First-principles data

We ran GAM on La2Zn2AsSbO2 [P4mm] (+0.8% biaxial strain in the (001) plane) and found that its energy relative to the unstrained structure is 0.666 meV per atom and its average in-plane stress (tensile positive) is 0.949 GPa.
When NaK2AgO2 [I4/mmm] is calculated with PBEsol (remark: without LO-TO splitting), the highest Γ-point phonon frequency is 572 cm^-1.